First-principles data

When Cd1 Mg1 O6 Zn4 (P3m1, No. 156) is calculated with SevenNet-0 (machine-learned potential), the second-order elastic constant C44 is 26.34 GPa and the ω_max(Γ) of the simulation cell is 576.5 cm^-1.
We ran PET-MAD-S 1.6 (machine-learned potential) on C3 Nb1 Si2 (P3m1, No. 156) and found that its second-order elastic constant C44 is 79.54 GPa.
We ran PET-MAD-S 1.6 (machine-learned potential) on Ag2 Al5 (R-3m, No. 166) and found that its second-order elastic constant C44 is 28.36 GPa and its Voigt-Reuss-Hill Poisson ratio ν_VRH is 0.339.
We ran SevenNet-l3i5+D3(BJ) (machine-learned potential) on La2 O6 Sc1 Y1 (R3, No. 146) and found that its second-order elastic constant C44 is 55.41 GPa, its ω_max(Γ) of the simulation cell is 624.1 cm^-1, its ΔH_mix relative to Y3ScO6 (R3) and La3ScO6 (R3) is -39.78 meV per atom, its Voigt-Reuss-Hill Poisson ratio ν_VRH is 0.297, its v_L (polycrystal) is 5.868 km/s and its speed of sound (shear waves, polycrystal) is 3.155 km/s.